Computed values

1. triclinic C11H11BrO2 [P-1, #2]: r2SCAN+rVV10 electron density of states mass 11 m_e, effective density of conduction states at 300 K 9e+20 per cm³, distance to the next conduction band 0.20 eV, hole mass 21 m_e, hole density of states mass 12 m_e, effective density of valence states at 300 K 1e+21 per cm³
2. triclinic C10H9AuBrNS [P-1, #2]: r2SCAN+rVV10 electron density of states mass 4.4 m_e, effective density of conduction states at 300 K 2.3e+20 per cm³, distance to the next conduction band 0.24 eV, hole mass 4.3 m_e, hole density of states mass 5.5 m_e, effective density of valence states at 300 K 3.3e+20 per cm³
3. triclinic C9H18N2O2 [P-1, #2]: r2SCAN+rVV10 electron density of states mass 3.5 m_e, effective density of conduction states at 300 K 1.6e+20 per cm³, distance to the next conduction band 0.36 eV, hole mass 15 m_e, hole density of states mass 9.1 m_e, effective density of valence states at 300 K 6.9e+20 per cm³
4. Cs3KCu2P2 [Pm]: r2SCAN+rVV10 electron density of states mass 0.41 m_e, effective density of conduction states at 300 K 6.5e+18 per cm³, distance to the next conduction band 0.55 eV, hole mass 1.6 m_e, hole density of states mass 1.7 m_e, effective density of valence states at 300 K 5.6e+19 per cm³
5. NaPu(SO4)2 [I-4]: DFT (r2SCAN) electron density of states mass 14 m_e, effective density of conduction states at 300 K 1.3e+21 per cm³, distance to the next conduction band of its spin 0.02 eV, distance to the conduction bottom of the other spin 1.63 eV, hole mass 43 m_e, hole density of states mass 13 m_e
6. tetragonal BaSr2PbF8 [I4/mmm, #139]: DFT (r2SCAN) electron density of states mass 4.9 m_e, effective density of conduction states at 300 K 2.8e+20 per cm³, distance to the next conduction band 0.76 eV, hole mass 4.2 m_e, hole density of states mass 6.8 m_e, effective density of valence states at 300 K 4.4e+20 per cm³
7. monoclinic MnCr2Se4 [C2/m, #12]: DFT (r2SCAN) electron density of states mass 4.3 m_e, effective density of conduction states at 300 K 2.3e+20 per cm³, distance to the next conduction band of its spin 0.12 eV, hole mass 0.73 m_e, hole density of states mass 0.87 m_e, effective density of valence states at 300 K 2e+19 per cm³
8. BaSmAuTe3 [Cmcm]: r2SCAN+rVV10 electron density of states mass 1.0 m_e, effective density of conduction states at 300 K 2.5e+19 per cm³, distance to the next conduction band 0.09 eV, hole mass 0.36 m_e, hole density of states mass 0.42 m_e, effective density of valence states at 300 K 6.9e+18 per cm³
9. rhombohedral SnS2 (tin disulfide) [R-3m, #166]: r2SCAN+rVV10 electron density of states mass 0.93 m_e, effective density of conduction states at 300 K 2.3e+19 per cm³, distance to the next conduction band 3.38 eV, hole mass 0.96 m_e, hole density of states mass 4.4 m_e, effective density of valence states at 300 K 2.4e+20 per cm³
10. EuH2 [Pnma]: DFT (r2SCAN) electron density of states mass 1.4 m_e, effective density of conduction states at 300 K 4.4e+19 per cm³, distance to the next conduction band of its spin 0.00 eV, distance to the conduction bottom of the other spin 0.48 eV, hole mass 29 m_e, hole density of states mass 30 m_e
11. monoclinic KPrGeS4 [P21, #4]: r2SCAN+rVV10 electron density of states mass 2.2 m_e, effective density of conduction states at 300 K 8.4e+19 per cm³, distance to the next conduction band 0.38 eV, hole mass 0.87 m_e, hole density of states mass 2.2 m_e, effective density of valence states at 300 K 8.3e+19 per cm³
12. monoclinic GaSnBrCl2 [P21/m, #11]: r2SCAN+rVV10 electron density of states mass 0.85 m_e, effective density of conduction states at 300 K 1.9e+19 per cm³, distance to the next conduction band 0.39 eV, hole mass 3.0 m_e, hole density of states mass 6.0 m_e, effective density of valence states at 300 K 3.7e+20 per cm³